First-principles data

rev-vdW-DF2//r2SCAN+rVV10 predicts that the reaction O-Zr(NMe2)3* + H2S → O-Zr(NMe2)2(SH)* + HNMe2 (co-reactant's ligand exchange; following O-H* + Zr(NMe2)4 → O-Zr(NMe2)3* + HNMe2; the grafted Zr is bonded to one O and one OH of the surface) on α-cristobalite SiO2(101) surface with 4.9 single silanol groups/nm² (1.63 nm² surface cell) (remark: r2SCAN+rVV10 missed its lab check on barriers; the starting surface has a lower form) has an Ea (from the adsorbed state) of 0.27 eV, an E(TS) − E(separated reactants) of -0.24 eV, a ΔE‡_rev (adsorbed products → TS) of 0.76 eV and a largest energy rise from any state to any later state along the reaction coordinate, including product desorption of 0.94 eV.